Sc2CdN in Pmmn by r2SCAN (remark: the magnetic order is undecided) => net magnetic moment 0.14 μB per atom
Zn4SeS3 in P-43m by r2SCAN => net magnetic moment 0.00 μB per atom
Sc3MoN4 in P-1 by r²SCANh => net magnetic moment 0.00 μB per atom
Hg4TeS3 in Pmn21 by r²SCAN+rVV10 => net magnetic moment 0.00 μB per atom
Li5ReN4 in Pmmn by r²SCAN+rVV10 => net magnetic moment 0.00 μB per atom
ZrNbB4 in P6/mmm by r2SCAN => net magnetic moment 0.00 μB per atom
MgZrBi in P4/nmm by r²SCAN+rVV10 => net magnetic moment 0.00 μB per atom
Rb2BaNb2O7 in C2/m by r2SCAN => net magnetic moment 0.00 μB per atom
YInSn2 in Cmmm by r2SCAN => net magnetic moment 0.00 μB per atom
Y7In3N2 in I4/mmm by PBEsol => net magnetic moment 0.00 μB per atom
β-HgCrO4 by r²SCAN+rVV10 => net magnetic moment 0.00 μB per atom
Ti3WC4 in Pm-3m by r2SCAN => net magnetic moment 0.00 μB per atom